Calculated properties

## monoclinic Ge5 N8 Sn1 (Pm), +1% equibiaxial strain in (100)
DFT (PBE) results
strain-induced change in total energy: 2.268 meV/atom
mean in-plane normal stress in the tension-positive convention: 2.695 GPa

## Bi2 Br3 I3, atomically thin sheet, uniaxial strain of +4.8% in the sheet plane, transverse to the shortest primitive vector
PET-OMat-S (machine-learned potential) results
strain-induced change in total energy: 4.093 meV/atom
in-plane uniaxial stress (+ tensile, − compressive): 0.433 N/m

## trigonal Cl1 N1 Zn2 (P3m1), -1% equibiaxial strain in (0001)
PET-MAD-S 1.6+D3(BJ) (machine-learned potential) results
strain-induced change in total energy: 2.283 meV/atom
mean in-plane normal stress in the tension-positive convention: -2.317 GPa

## monoclinic C2 Si1 Ta1 (Pm), ε_[001] = -2.25%, uniaxial
CHGNet 0.3.0 (machine-learned potential) results
strain-induced change in total energy: 1.016 meV/atom
applied uniaxial stress (σ > 0 for tension): -1.124 GPa

## tetragonal Ba2 O6 Sn1 Zr1 (P4/mmm), ε_[100] = +1%, uniaxial
SevenNet-l3i5+D3(BJ) (machine-learned potential) results
strain-induced change in total energy: 1.140 meV/atom
applied uniaxial stress (σ > 0 for tension): 2.428 GPa

## monoclinic Ag2 Au1 Cu2 In7 (P2), -1% equibiaxial strain in (001)
MACE-MPA-0 (machine-learned potential) results
strain-induced change in total energy: 0.931 meV/atom
mean in-plane normal stress in the tension-positive convention: -0.712 GPa

## orthorhombic O6 Si2 Zr1 (C222), +1.5% equibiaxial strain in (010)
DFT (PBE) results
strain-induced change in total energy: 3.260 meV/atom
mean in-plane normal stress in the tension-positive convention: 2.044 GPa

## zinc-blende gallium nitride (F-43m), ε_[111] = +0.75%, uniaxial
MACE-MPA-0+D3(BJ) (machine-learned potential) results
strain-induced change in total energy: 0.685 meV/atom
applied uniaxial stress (σ > 0 for tension): 2.566 GPa

## tetragonal Mn1 Ni6 Pt1 (P4/mmm), ε_[110] = +2%, uniaxial
MACE-MPA-0 (machine-learned potential) results
strain-induced change in total energy: 3.433 meV/atom
applied uniaxial stress (σ > 0 for tension): 4.482 GPa

## HfZrTi2Si8 (Cm), +0.8% biaxial strain in the (001) plane
PET-OMAD-S (machine-learned potential) results
strain-induced change in total energy: 1.677 meV/atom
mean in-plane normal stress in the tension-positive convention: 2.244 GPa

## α-silicon nitride, -0.5% equibiaxial strain in (0001)
DFT (PBE) results
strain-induced change in total energy: 0.804 meV/atom
mean in-plane normal stress in the tension-positive convention: -2.337 GPa

## Cl2 Ni1 O2 Sn1, atomically thin sheet, uniaxial Δa/a0 = +0.75%, with a the shortest lattice vector
SevenNet-0 (machine-learned potential) results
strain-induced change in total energy: 0.327 meV/atom
in-plane uniaxial stress (+ tensile, − compressive): 0.621 N/m

## monoclinic In2 N4 Sc1 Y1 (P2/m), ε_[100] = -0.5%, uniaxial
DFT (PBEsol) results
strain-induced change in total energy: 0.292 meV/atom
applied uniaxial stress (σ > 0 for tension): -1.226 GPa

## Zn5S3Te2 (C2), +2% uniaxial strain along [010]
PET-OMat-S (machine-learned potential) results
strain-induced change in total energy: 1.451 meV/atom
applied uniaxial stress (σ > 0 for tension): 0.996 GPa

## tetragonal Hf1 Nb2 O8 Zr1 (P-4m2), +1.5% equibiaxial strain in (001)
DFT (PBE) results
strain-induced change in total energy: 8.169 meV/atom
mean in-plane normal stress in the tension-positive convention: 8.091 GPa

## cubic Ag2O (Pn-3m), -1.6% biaxial strain in the (001) plane
DFT (PBE) results
strain-induced change in total energy: 0.326 meV/atom
mean in-plane normal stress in the tension-positive convention: -0.188 GPa

## rhombohedral sodium niobate (R3m), -1.5% equibiaxial strain in (0001)
DFT (PBE) results
strain-induced change in total energy: 4.753 meV/atom
mean in-plane normal stress in the tension-positive convention: -4.002 GPa

## orthorhombic iron carbide (Pnma), -1.5% equibiaxial strain in (100)
MACE-MPA-0 (machine-learned potential) results
strain-induced change in total energy: 4.550 meV/atom
mean in-plane normal stress in the tension-positive convention: -4.996 GPa

## rhombohedral C1 Hf1 O1 Sr1 (R3m), -2.4% equibiaxial strain in (0001)
PET-OMat-S (machine-learned potential) results
strain-induced change in total energy: 16.78 meV/atom
mean in-plane normal stress in the tension-positive convention: -7.694 GPa

## monoclinic Cd3 Te4 Zn1 (Cm), +1.5% equibiaxial strain in (001)
PET-OMAD-S (machine-learned potential) results
strain-induced change in total energy: 2.525 meV/atom
mean in-plane normal stress in the tension-positive convention: 0.816 GPa

## cubic Cr4 Fe1 Mn1 S8 (F-43m), ε_[110] = -1%, uniaxial
SevenNet-0 (machine-learned potential) results
remark: not the ground state
strain-induced change in total energy: 0.368 meV/atom
applied uniaxial stress (σ > 0 for tension): -0.646 GPa

## rhombohedral Ge2 O6 Ti1 Zr1 (R3m), ε_[0001] = +1.2%, uniaxial
optB88-vdW results
strain-induced change in total energy: 0.669 meV/atom
applied uniaxial stress (σ > 0 for tension): 1.331 GPa

## orthorhombic Ag1 As1 Cl1 In1 (I212121), +1% equibiaxial strain in (001)
PET-OMat-S (machine-learned potential) results
strain-induced change in total energy: 0.781 meV/atom
mean in-plane normal stress in the tension-positive convention: 0.431 GPa

## Ge3Si5C4 (Pm), +0.8% biaxial strain in the (100) plane
PET-OMAD-S (machine-learned potential) results
strain-induced change in total energy: 1.065 meV/atom
mean in-plane normal stress in the tension-positive convention: 1.587 GPa

## trigonal Co1 Cu2 Pt3 (P3m1), -4.5% biaxial strain parallel to (11-20), zero out-of-plane strain
EAM (force field) results
strain-induced change in total energy: 76.25 meV/atom
mean in-plane normal stress in the tension-positive convention: -22.91 GPa

## tetragonal Pb5 S1 Te4 (I4/mmm), +1% equibiaxial strain in (001)
GFN1-xTB (tight binding) results
strain-induced change in total energy: 4.516 meV/atom
mean in-plane normal stress in the tension-positive convention: 2.498 GPa

## orthorhombic Hf4 Sn1 Zr3 (Pmm2), ε_[010] = -1.5%, uniaxial
MACE-MPA-0 (machine-learned potential) results
strain-induced change in total energy: 2.146 meV/atom
applied uniaxial stress (σ > 0 for tension): -2.059 GPa

## beta-tridymite silica (P63/mmc), +4.5% [1-100]/[11-20] shear strain
non-SCC DFTB (tight binding) results
strain-induced change in total energy: 5.380 meV/atom
tangential stress: 2.366 GPa

## orthorhombic Nb1 P2 Ta1 (Pmm2), ε_[010] = +1%, uniaxial
MACE-MPA-0 (machine-learned potential) results
strain-induced change in total energy: 1.412 meV/atom
applied uniaxial stress (σ > 0 for tension): 2.899 GPa

## rhombohedral Al2 In1 N5 Sc2 (R-3m), ε_[0001] = +2%, uniaxial
MACE-MPA-0 (machine-learned potential) results
strain-induced change in total energy: 4.729 meV/atom
applied uniaxial stress (σ > 0 for tension): 7.171 GPa

## CaBe2Ge2-type ThNi2P2, +1.5% equibiaxial strain in (100)
SevenNet-l3i5 (machine-learned potential) results
strain-induced change in total energy: 4.745 meV/atom
mean in-plane normal stress in the tension-positive convention: 3.266 GPa

## S1 Se3 W2, atomically thin sheet, biaxial in-plane strain ε = +0.5%
DFT (PBEsol) results
strain-induced change in total energy: 0.705 meV/atom
mean normal membrane stress (tension positive): 0.779 N/m